First-principles data

According to a dielectric-dependent hybrid + SOC, KNbO3/Ba0.5Ca0.5TiO3 on PbTiO3(001) (remark: this method failed a lab check: barrier for electrons) has a conduction band offset Ec(Ba0.5Ca0.5TiO3) − Ec(KNbO3) of 0.578 eV.

According to HSE06 + SOC, the In0.25Al0.1875Ga0.5625As/Al0.3125Ga0.6875As0.75Sb0.25 heterojunction, (001) orientation, at the in-plane lattice constant of GaAs has a conduction band offset Ec(Al0.3125Ga0.6875As0.75Sb0.25) − Ec(In0.25Al0.1875Ga0.5625As) of 0.341 eV, a valence band offset Ev(In0.25Al0.1875Ga0.5625As) − Ev(Al0.3125Ga0.6875As0.75Sb0.25) of -0.240 eV, a calculated band gap of In0.25Al0.1875Ga0.5625As of 1.26 eV and a calculated band gap of Al0.3125Ga0.6875As0.75Sb0.25 of 1.37 eV.

According to HSE06 + SOC, AlAs0.25Sb0.75/GaP0.0625Sb0.9375 on In0.875Al0.125As(001) has a conduction band offset Ec(GaP0.0625Sb0.9375) − Ec(AlAs0.25Sb0.75) of -0.259 eV, a valence band offset Ev(AlAs0.25Sb0.75) − Ev(GaP0.0625Sb0.9375) of -0.573 eV, a calculated band gap of AlAs0.25Sb0.75 of 1.47 eV and a calculated band gap of GaP0.0625Sb0.9375 of 0.642 eV.

At the HSE06 + SOC level, the Al0.9375Ga0.0625N/Al0.375Ga0.625N heterojunction, (0001) orientation, at the in-plane lattice constant of AlN shows a conduction band offset Ec(Al0.375Ga0.625N) − Ec(Al0.9375Ga0.0625N) of -0.836 eV, a calculated band gap of Al0.9375Ga0.0625N of 5.47 eV and a calculated band gap of Al0.375Ga0.625N of 4.13 eV.

According to HSE06 + SOC, the In0.3125Ga0.6875As/Al0.9375Ga0.0625As heterojunction, (001) orientation, at the in-plane lattice constant of GaAs has a conduction band offset Ec(Al0.9375Ga0.0625As) − Ec(In0.3125Ga0.6875As) of 0.437 eV, a valence band offset Ev(In0.3125Ga0.6875As) − Ev(Al0.9375Ga0.0625As) of 0.653 eV, a calculated band gap of In0.3125Ga0.6875As of 0.878 eV and a calculated band gap of Al0.9375Ga0.0625As of 1.97 eV.

At the HSE06 + SOC level, the Mg0.3125Zn0.6875O/Cd0.125Zn0.875O heterojunction, (0001) orientation, at the in-plane lattice constant of In0.3125Al0.6875N shows a conduction band offset Ec(Cd0.125Zn0.875O) − Ec(Mg0.3125Zn0.6875O) of -0.707 eV, a calculated band gap of Mg0.3125Zn0.6875O of 3.15 eV and a calculated band gap of Cd0.125Zn0.875O of 2.13 eV.

At the HSE06 + SOC level, the InP/Cd0.1875Mg0.8125Se heterojunction, (110) orientation, at the in-plane lattice constant of InP (remark: this method failed a lab check: barrier for electrons) shows a conduction band offset Ec(Cd0.1875Mg0.8125Se) − Ec(InP) of 0.539 eV.

According to HSE06 + SOC, the In0.6875Al0.3125As/In0.9375Ga0.0625As0.25P0.75 heterojunction, (001) orientation, at the in-plane lattice constant of InP has a conduction band offset Ec(In0.9375Ga0.0625As0.25P0.75) − Ec(In0.6875Al0.3125As) of -0.0820 eV, a valence band offset Ev(In0.6875Al0.3125As) − Ev(In0.9375Ga0.0625As0.25P0.75) of 0.192 eV, a calculated band gap of In0.6875Al0.3125As of 1.00 eV and a calculated band gap of In0.9375Ga0.0625As0.25P0.75 of 1.11 eV.

According to HSE06 + SOC, the In0.5625Ga0.4375As0.5P0.5/GaAs heterojunction, (001) orientation, at the in-plane lattice constant of GaAs has a conduction band offset Ec(GaAs) − Ec(In0.5625Ga0.4375As0.5P0.5) of 0.147 eV, a valence band offset Ev(In0.5625Ga0.4375As0.5P0.5) − Ev(GaAs) of -0.0783 eV, a calculated band gap of In0.5625Ga0.4375As0.5P0.5 of 1.24 eV and a calculated band gap of GaAs of 1.30 eV.

At the HSE06 + SOC level, the Zn0.3125Cd0.6875Te/Zn0.1875Cd0.5Mg0.3125Te heterojunction, (001) orientation, at the in-plane lattice constant of Zn0.375Cd0.625Te shows a conduction band offset Ec(Zn0.1875Cd0.5Mg0.3125Te) − Ec(Zn0.3125Cd0.6875Te) of 0.199 eV, a valence band offset Ev(Zn0.3125Cd0.6875Te) − Ev(Zn0.1875Cd0.5Mg0.3125Te) of 0.227 eV, a calculated band gap of Zn0.3125Cd0.6875Te of 1.40 eV and a calculated band gap of Zn0.1875Cd0.5Mg0.3125Te of 1.83 eV.

At the HSE06 + SOC level, the Hg0.1875Zn0.8125S/ZnS0.375Te0.625 heterojunction, (001) orientation, at the in-plane lattice constant of GaAs shows a conduction band offset Ec(ZnS0.375Te0.625) − Ec(Hg0.1875Zn0.8125S) of 0.650 eV, a valence band offset Ev(Hg0.1875Zn0.8125S) − Ev(ZnS0.375Te0.625) of -1.17 eV, a calculated band gap of Hg0.1875Zn0.8125S of 2.33 eV and a calculated band gap of ZnS0.375Te0.625 of 1.80 eV.

At the HSE06 + SOC level, the Zn0.3125Cd0.6875Se/Cd0.75Mg0.25S0.875Se0.125 heterojunction, (001) orientation, at the in-plane lattice constant of InP shows a conduction band offset Ec(Cd0.75Mg0.25S0.875Se0.125) − Ec(Zn0.3125Cd0.6875Se) of 0.198 eV, a valence band offset Ev(Zn0.3125Cd0.6875Se) − Ev(Cd0.75Mg0.25S0.875Se0.125) of 0.656 eV, a calculated band gap of Zn0.3125Cd0.6875Se of 1.56 eV and a calculated band gap of Cd0.75Mg0.25S0.875Se0.125 of 2.41 eV.

According to HSE06 + SOC, the Si0.09375Ge0.90625/Zn0.6875Cd0.3125S heterojunction, (110) orientation, at the in-plane lattice constant of Ge (remark: this method failed a lab check: barrier for electrons) has a conduction band offset Ec(Zn0.6875Cd0.3125S) − Ec(Si0.09375Ge0.90625) of -0.162 eV.

According to a dielectric-dependent hybrid + SOC, the BaSnO3/KNbO3 heterojunction, (001) orientation, at the in-plane lattice constant of SrZrO3 (remark: this method failed a lab check: barrier for electrons) has a conduction band offset Ec(KNbO3) − Ec(BaSnO3) of 0.177 eV.

According to HSE06 + SOC, Zn0.125Cd0.875Se/Hg0.0625Cd0.9375Se on Zn0.25Cd0.75Se(001) has a conduction band offset Ec(Hg0.0625Cd0.9375Se) − Ec(Zn0.125Cd0.875Se) of -0.153 eV, a valence band offset Ev(Zn0.125Cd0.875Se) − Ev(Hg0.0625Cd0.9375Se) of -0.0568 eV, a calculated band gap of Zn0.125Cd0.875Se of 1.44 eV and a calculated band gap of Hg0.0625Cd0.9375Se of 1.23 eV.

According to HSE06 + SOC, GaAs/In0.3125Al0.6875As0.125P0.875 on GaAs(001) has a conduction band offset Ec(In0.3125Al0.6875As0.125P0.875) − Ec(GaAs) of 0.0248 eV, a valence band offset Ev(GaAs) − Ev(In0.3125Al0.6875As0.125P0.875) of 0.732 eV, a calculated band gap of GaAs of 1.30 eV and a calculated band gap of In0.3125Al0.6875As0.125P0.875 of 2.06 eV.

At the HSE06 + SOC level, ZnS0.25Se0.625Te0.125/ZnS0.375Se0.625 on ZnS0.1875Se0.8125(001) shows a conduction band offset Ec(ZnS0.375Se0.625) − Ec(ZnS0.25Se0.625Te0.125) of 0.0426 eV, a valence band offset Ev(ZnS0.25Se0.625Te0.125) − Ev(ZnS0.375Se0.625) of 0.352 eV, a calculated band gap of ZnS0.25Se0.625Te0.125 of 2.18 eV and a calculated band gap of ZnS0.375Se0.625 of 2.57 eV.

At the HSE06 + SOC level, the GaSb/In0.3125Al0.25Ga0.4375As0.3125Sb0.6875 heterojunction, (001) orientation, at the in-plane lattice constant of AlAs0.25Sb0.75 shows a conduction band offset Ec(In0.3125Al0.25Ga0.4375As0.3125Sb0.6875) − Ec(GaSb) of -0.157 eV, a valence band offset Ev(GaSb) − Ev(In0.3125Al0.25Ga0.4375As0.3125Sb0.6875) of 0.227 eV, a calculated band gap of GaSb of 0.650 eV and a calculated band gap of In0.3125Al0.25Ga0.4375As0.3125Sb0.6875 of 0.720 eV.

At the a dielectric-dependent hybrid + SOC level, the LaScO3/PbZr0.25Ti0.75O3 heterojunction, (001) orientation, at the in-plane lattice constant of BiScO3 (remark: this method failed a lab check: barrier for electrons) shows a conduction band offset Ec(PbZr0.25Ti0.75O3) − Ec(LaScO3) of -2.68 eV.

According to HSE06 + SOC, GaAs0.875P0.125/Ge0.9375Sn0.0625 on Ge(110) (remark: this method failed a lab check: barrier for electrons) has a conduction band offset Ec(Ge0.9375Sn0.0625) − Ec(GaAs0.875P0.125) of -0.143 eV.

At the a dielectric-dependent hybrid + SOC level, β-Ga2O3/β-Al1.25In0.5Ga0.25O3 on β-Ga2O3(010) shows a conduction band offset Ec(β-Al1.25In0.5Ga0.25O3) − Ec(β-Ga2O3) of 0.429 eV, a calculated band gap of β-Ga2O3 of 5.04 eV and a calculated band gap of β-Al1.25In0.5Ga0.25O3 of 5.59 eV.

At the HSE06 + SOC level, Si0.09375Ge0.90625/Hg0.3125Zn0.6875S0.6875Se0.3125 on Ge(110) (remark: this method failed a lab check: barrier for electrons) shows a conduction band offset Ec(Hg0.3125Zn0.6875S0.6875Se0.3125) − Ec(Si0.09375Ge0.90625) of -0.498 eV.

According to HSE06 + SOC, the In0.5Ga0.5P/Al0.6875Ga0.3125As0.4375P0.5625 heterojunction, (001) orientation, at the in-plane lattice constant of GaAs0.5P0.5 has a conduction band offset Ec(Al0.6875Ga0.3125As0.4375P0.5625) − Ec(In0.5Ga0.5P) of -0.180 eV, a valence band offset Ev(In0.5Ga0.5P) − Ev(Al0.6875Ga0.3125As0.4375P0.5625) of 0.228 eV, a calculated band gap of In0.5Ga0.5P of 2.00 eV and a calculated band gap of Al0.6875Ga0.3125As0.4375P0.5625 of 2.05 eV.

At the HSE06 + SOC level, Zn0.375Cd0.625Se/Hg0.125Zn0.5625Cd0.1875Mg0.125Se on InP(001) shows a conduction band offset Ec(Hg0.125Zn0.5625Cd0.1875Mg0.125Se) − Ec(Zn0.375Cd0.625Se) of 0.0930 eV, a valence band offset Ev(Zn0.375Cd0.625Se) − Ev(Hg0.125Zn0.5625Cd0.1875Mg0.125Se) of -0.0104 eV, a calculated band gap of Zn0.375Cd0.625Se of 1.62 eV and a calculated band gap of Hg0.125Zn0.5625Cd0.1875Mg0.125Se of 1.70 eV.

At the a dielectric-dependent hybrid + SOC level, the PbZr0.5Sn0.5O3/YLuO3 heterojunction, (001) orientation, at the in-plane lattice constant of KTaO3 (remark: this method failed a lab check: barrier for electrons) shows a conduction band offset Ec(YLuO3) − Ec(PbZr0.5Sn0.5O3) of 3.29 eV.

According to HSE06 + SOC, the Hg0.0625Mg0.9375Se0.375Te0.625/Hg0.125Mg0.875Te heterojunction, (001) orientation, at the in-plane lattice constant of Hg0.25Mg0.75Te has a conduction band offset Ec(Hg0.125Mg0.875Te) − Ec(Hg0.0625Mg0.9375Se0.375Te0.625) of 0.114 eV, a valence band offset Ev(Hg0.0625Mg0.9375Se0.375Te0.625) − Ev(Hg0.125Mg0.875Te) of -0.140 eV, a calculated band gap of Hg0.0625Mg0.9375Se0.375Te0.625 of 2.53 eV and a calculated band gap of Hg0.125Mg0.875Te of 2.50 eV.

According to HSE06 + SOC, the In0.5Ga0.5P/In0.875Ga0.125P heterojunction, (001) orientation, at the in-plane lattice constant of GaAs has a conduction band offset Ec(In0.875Ga0.125P) − Ec(In0.5Ga0.5P) of -0.305 eV, a valence band offset Ev(In0.5Ga0.5P) − Ev(In0.875Ga0.125P) of -0.142 eV, a calculated band gap of In0.5Ga0.5P of 1.94 eV and a calculated band gap of In0.875Ga0.125P of 1.49 eV.

At the HSE06 + SOC level, the AlAs0.1875P0.6875Sb0.125/In0.0625Al0.9375As heterojunction, (110) orientation, at the in-plane lattice constant of GaAs shows a conduction band offset Ec(In0.0625Al0.9375As) − Ec(AlAs0.1875P0.6875Sb0.125) of 0.218 eV, a valence band offset Ev(AlAs0.1875P0.6875Sb0.125) − Ev(In0.0625Al0.9375As) of -0.0223 eV, a calculated band gap of AlAs0.1875P0.6875Sb0.125 of 1.70 eV and a calculated band gap of In0.0625Al0.9375As of 1.90 eV.

At the a dielectric-dependent hybrid + SOC level, the CaHfO3/NaTaO3 heterojunction, (001) orientation, at the in-plane lattice constant of KTaO3 (remark: this method failed a lab check: barrier for electrons) shows a conduction band offset Ec(NaTaO3) − Ec(CaHfO3) of -2.39 eV.

According to HSE06 + SOC, the In0.9375Ga0.0625P0.4375Sb0.5625/InP0.875Sb0.125 heterojunction, (001) orientation, at the in-plane lattice constant of GaSb has a conduction band offset Ec(InP0.875Sb0.125) − Ec(In0.9375Ga0.0625P0.4375Sb0.5625) of -0.136 eV, a valence band offset Ev(In0.9375Ga0.0625P0.4375Sb0.5625) − Ev(InP0.875Sb0.125) of 0.438 eV, a calculated band gap of In0.9375Ga0.0625P0.4375Sb0.5625 of 0.394 eV and a calculated band gap of InP0.875Sb0.125 of 0.696 eV.

According to HSE06 + SOC, the In0.1875Al0.75Ga0.0625As/In0.25Ga0.75As0.8125P0.1875 heterojunction, (001) orientation, at the in-plane lattice constant of GaAs has a conduction band offset Ec(In0.25Ga0.75As0.8125P0.1875) − Ec(In0.1875Al0.75Ga0.0625As) of -0.333 eV, a valence band offset Ev(In0.1875Al0.75Ga0.0625As) − Ev(In0.25Ga0.75As0.8125P0.1875) of -0.341 eV, a calculated band gap of In0.1875Al0.75Ga0.0625As of 1.84 eV and a calculated band gap of In0.25Ga0.75As0.8125P0.1875 of 1.17 eV.

According to HSE06 + SOC, the Zn0.5Cd0.5Se/Cd0.3125Mg0.6875S0.3125Se0.6875 heterojunction, (001) orientation, at the in-plane lattice constant of InP has a conduction band offset Ec(Cd0.3125Mg0.6875S0.3125Se0.6875) − Ec(Zn0.5Cd0.5Se) of 0.486 eV, a valence band offset Ev(Zn0.5Cd0.5Se) − Ev(Cd0.3125Mg0.6875S0.3125Se0.6875) of 0.631 eV, a calculated band gap of Zn0.5Cd0.5Se of 1.75 eV and a calculated band gap of Cd0.3125Mg0.6875S0.3125Se0.6875 of 2.87 eV.